Computed values

## Ba2ZrO4(110) grown on K2PdCl4(100)
r²SCAN+rVV10 with HSE06 band edges results
band offset VBM(Ba2ZrO4) − VBM(K2PdCl4): 1.23 eV
band offset CBM(Ba2ZrO4) − CBM(K2PdCl4): 2.79 eV

## Fm-3m CaF2(111) on Cmcm MgTi2O5(001)
r²SCAN+rVV10 with HSE06 band edges results
band offset VBM(CaF2) − VBM(MgTi2O5): -3.24 eV
band offset CBM(CaF2) − CBM(MgTi2O5): 1.80 eV